Computed values

a mean-field microkinetic model on r²SCAN+rVV10//rev-vdW-DF2 (worse than guessing on published processes) run on thermal ALD of Ir on Ir(100) from Ir(EtCp)(cod), then O3, doses: 10 Pa for 2 s then 100 Pa for 10 s, with 5 s purges, cod: 1,5-cyclooctadiene (remark: this model missed its lab check; the model has no sink for the precursor's carbon, so any that stays limits growth; self-limited growth) finished: net areal density of Ir atoms added per cycle at 300 °C = 1.9 atoms/nm², net areal density of Ir atoms added per cycle at 400 °C = 1.8 atoms/nm²